Randomly placed interstitial N atoms in RhAl (rhodium aluminide) in Pm-3m (defect-to-lattice-site ratio 6.1:100) was studied in LDA on PBEsol geometries (remark: a cell changed shape, which a film might not allow; not fully relaxed), where its N(EF) equals 0.33 states/(eV atom). A C-for-O substitution adjacent to a C-for-O substitution in baddeleyite-type hafnia (charge +1, spin 1/2, on the O site with 3 Hf at a mean 2.08 Å and the O site with 3 Hf at a mean 2.08 Å, about C1 symmetry, nucleus: C with 1 C at 1.30 Å and 3 Hf at 2.22 to 2.67 Å, part of the defect, 1.3 Å from the atom with the most spin) was studied in r2SCAN on HSE06 geometries (remark: in a test radical the isotropic part was over 25% off the all-electron value), where its A_iso(¹³C) equals 21.2 MHz and its dipolar ¹³C hyperfine coupling constant T (A∥ = a_iso + 2T) equals 24.8 MHz. CH2CHCHCH2O* → CH2CHCHCH2* + O* on Ru(10-15) was studied in rev-vdW-DF2 (remark: this method missed its lab check), where its forward barrier Ea,fwd, referenced to the adsorbed reactant equals 0.82 eV. a periodic (001) heterostructure of alternating SrTiO3 and LaAlO3 perovskite layers (cation planes per layer: 2 and 2 alternating, stress: 0, space group: P4bm, axes: pseudocubic, a ≤ b) was studied in DFT (LDA) (remark: not checked against measurements), where its unit cell parameter a equals 3.787 Å, its b lattice parameter equals 3.787 Å, its c-axis length equals 3.835 Å, its V/Z equals 55.01 Å3 and its avg. ∠M–X–M (X = anion linking MX₆ octahedra) equals 171.0 °. Interstitial H (charge +1) in amorphous In-Zn oxide (In:Zn = 2:1) was studied in DFT-r2SCAN (remark: not checked against measurements; a learned potential made the glass; without the cell's charged background, about 0.2 eV higher per unit of positive charge; with the core hole its sign may differ; some sites include a lasting rearrangement of the glass), where its initial-state O 1s ⟨EB(with defect) − EB(without defect)⟩ over the same non-OH O atoms within 4 Å of the defect (average of 8 sites) equals 0.05 eV, its initial-state O 1s binding energy shift (averaged over non-hydroxyl O within 4 Å of the defect, relative to the same atoms in the defect-free structure, minimum of 8 sites) equals -0.06 eV and its defect-induced change in the average initial-state 1s binding energy of the same non-hydroxyl oxygen atoms within 4 Å of the defect (maximum across 8 sites) equals 0.15 eV. Randomly placed W vacancies in WC (tungsten carbide) in P-6m2 (2.9 defects per 100 lattice sites, i.e. 6% of the W sublattice, static lattice, directionally averaged) was studied in LDA + Kubo-Greenwood on PBEsol geometries (remark: not checked against measurements), where its electrical resistivity in the T → 0 limit equals 202 μΩ cm and its concentration-normalised residual resistivity of the defects equals 69 μΩ cm per % of sites. the gas-phase ligand-exchange reaction HfF4 + AlI3 → HfF3I + AlFI2 was studied in collision-limit rate theory on PW6B95-D3(BJ)//ωB97X-D3(BJ) (remark: not checked against measurements; no saddle was found, and the real rate may be far lower; the pair may be trapped as a complex), where its upper bound on log10(k∞/cm³ molecule⁻¹ s⁻¹) at 100 °C equals -9.9, its upper bound on log10(k∞/cm³ molecule⁻¹ s⁻¹) at 200 °C equals -9.8, its upper bound on log10(k∞/cm³ molecule⁻¹ s⁻¹) at 300 °C equals -9.7 and its upper bound on log10(k∞/cm³ molecule⁻¹ s⁻¹) at 400 °C equals -9.7. Within HSE06 on r2SCAN geometries, an O atom (bonded to 2 In, 1 Ga and 1 Zn; 3.22 Å from the defect) at interstitial H (charge -1; as H on metal; nearest metals In at 1.7 Å, In at 2.4 Å, In at 3.1 Å, Zn at 3.3 Å and Zn at 3.6 Å) in In-Ga-Zn oxide (amorphous, 4:2:3 metal atomic ratio) (remark: such values missed their lab check; a learned potential made the glass; usually not the lowest form at this charge) is found to have a ¹⁷O quadrupole coupling C_Q (eQV_zz/h) of -2.42 MHz. gaseous Mg(EtCp) (name: (ethylcyclopentadienyl)magnesium) was studied in ωB97M-V//ωB97X-D3(BJ), where its Mg(3s) character of the hole left by vertical ionisation equals 88 %, its vacated-MO fraction outside the free atoms' occupied AO shells (vertical ionization) equals 7 % and its rms radius of the hole orbital for vertical ionization equals 1.9 Å. Within r2SCAN+rVV10, Rh_2/α-cristobalite SiO2(101), F coverage 4.9 per nm² (remark: this method missed its lab check; reactions weren't searched for, so a lower one may exist) is found to have an energy of the configuration with broken surface bonds relative to the lowest-energy intact one of -0.66 eV. a pair of neutral Na and Nb atoms in vacuum (lowest electronic state obtained, classical binary collision, repulsive part of the potential only, energy in the centre-of-mass frame) was studied in scalar-relativistic MP2 (remark: not checked against measurements; less sure, as one determinant describes the pair poorly), where its cross section for momentum transfer at an energy of 100 eV equals 3.44 Å², its cross section for momentum transfer at an energy of 300 eV equals 1.90 Å², its cross section for momentum transfer at an energy of 1000 eV equals 0.948 Å² and its cross section for momentum transfer at an energy of 3000 eV equals 0.441 Å². Within ωB97M-V/C-PCM//B3LYP-D4, the aqueous cleavage of the Si-O bond of Si(CH3)3-OSi(OH)3 (a cluster model of a silylated oxide or low-k film) by water (helped by NH4⁺) (explicit solvation by 3 extra waters, 1 molar etchant, direct channel, not via an adduct) (remark: this method missed its lab check) is found to have a Gibbs free energy of the reactant complex relative to the separated reactants at 25 °C of 27.1 kJ/mol, a ΔG‡ relative to separated reactants (Si-O forming, Si-O breaking, 2 H transfers, 25 °C) of 137.2 kJ/mol and a Gibbs energy ΔG of the post-reactive complex relative to the reactants at infinite separation (25 °C) of 36.7 kJ/mol.